We ran DFT-PBEsol on Sr substituting for Ba (6-fold site) in Ba2TiO4 (space group P21/c) (1 in 8) and found that its energy of substitution is 0.07 eV. When the Os_Fe defect in orthorhombic MnFeGe (space group Pmmn) (1/8 substitution) is calculated with DFT-PBEsol, the energy of substitution is 1.13 eV. We ran DFT-r2SCAN on S substituting for Se in Mg3HgSe4 (space group P-43m) (1 in 16) and found that its energy of substitution is -0.26 eV. We ran DFT-r2SCAN on the Cl_C defect (site 2 of 3) in orthorhombic Nb₈C₃N₅ (space group Amm2) (1/6 substitution) and found that its energy of substitution is 0.74 eV.